Compound	System	Theory	d(Al–Si) of the new bond in the product [Å]
2×1-reconstructed Si(100) surface with each dimer atom capped by a single hydrogen atom	reaction Si-H* + Al(acac)3 → Si-Al(acac)2* + Hacac (ligand exchange on a hydrogen-ended surface), 1.18 nm² cell	r2SCAN+rVV10	2.49